We ran EAM (force field) on tetragonal WFe₂Ni [P4/mmm] (at 7.5 GPa) (remark: doubtful: it relaxed to a cell whose proportions differ from the given one's by over 8%) and found that its volume is 12 Å3/atom.